First-principles data

DFT-PBEsol run on PdRu₈ (space group I4/mmm, tetragonal) finished: elastic stiffness coefficient c33 = 501.4 GPa, elastic stiffness coefficient c44 = 249.3 GPa, Hill-averaged Poisson ratio = 0.250, polycrystalline longitudinal sound velocity = 6.783 km s⁻¹, transverse wave speed cT in a polycrystalline solid = 3.917 km s⁻¹, θD from elastic constants = 543.8 K
SevenNet-l3i5 (machine-learned potential) run on ZrCo₅ (space group F-43m, cubic) finished: lowest optical phonon frequency at Γ (imaginary shown as negative) = 74.77 1/cm
DFT-PBEsol run on Hg₂SiGe₂ (space group Cm, monoclinic) finished: D(E) averaged from about 0.2 eV below to about 0.2 eV above EF = 0.247 states/eV per atom
SCAN run on Ta₂V₂Cr₇WMo₄ (space group I-42m, tetragonal) finished: D(E) averaged from about 0.4 eV below to about 0.4 eV above EF = 0.596 states/eV per atom
MS0 run on Hf₅Te₄ (space group I4/m, tetragonal), biaxial ε∥ = +0.5%, (001) plane finished: D(E) averaged from about 0.2 eV below to about 0.2 eV above EF = 0.533 states/eV per atom
DFT-r2SCAN run on inverse Heusler Ti₂FeGa (space group F-43m, cubic), +2.4% [111] uniaxial strain finished: atomic volume = 13.8 Å³/atom
DFT-r2SCAN run on Mg3Pt2In2 (space group R-3m) finished: bulk elastic modulus = 97 GPa
r2SCAN+D3(BJ) run on BaSbSe₂F (space group P2₁/c, monoclinic) finished: computed VBM–CBM gap = 1.53 eV
MACE-MPA-0 (machine-learned potential) run on Pb₂Hf₂ZrO₈ (space group C2/m, monoclinic) finished: bulk elastic modulus = 96 GPa
DFT (LDA) run on VZrCN (space group R3m, rhombohedral), uniaxial ε_[0001] = +1%, ε⊥ = 0 finished: D(E) averaged from about 0.2 eV below to about 0.2 eV above EF = 0.457 states/eV per atom, avg. Fermi velocity vF = 3.893 10⁵ m/s
DFT-PBEsol run on Al₄NP₂Sb (space group Ima2, orthorhombic) finished: D(E) averaged from about 0.4 eV below to about 0.4 eV above EF = 0.254 states/eV per atom, energy per atom referenced to the Pm-ordered phase with 46% unlike pairs = 13.25 meV/atom
DFT-PBEsol run on CrCu₂ (space group I4/mmm, tetragonal) finished: atomic volume = 12.3 Å³/atom
HISS run on Ti₄GaSiC₂ (space group P-6m2, hexagonal) finished: D(E) averaged from about 0.2 eV below to about 0.2 eV above EF = 0.268 states/eV per atom
DFT-PBEsol run on U2NiZnSn2 (space group P-6m2), +2% biaxial strain in the (0001) plane (remark: doubtful: the result may have an error that comes from the set-up or the analysis) finished: largest local magnetic moment (spin contribution) = 2.064 μ_B
DFT-PBEsol run on Cr₃Co (space group Pm-3n, cubic), uniaxial ε_[001] = +1.6%, ε⊥ = 0 finished: magnetic moment = 0.35 Bohr magnetons per atom
DFT-HSE06 run on BeHg₃Te₄ (space group P-4m2, tetragonal) finished: computed VBM–CBM gap = 0.56 eV